First-principles data

## RbTlV2Cl8 (rubidium thallium vanadium chloride) [R-3, rhombohedral]
r²SCAN+U+rVV10 results
local magnetic moment on V: 1.66 Bohr magnetons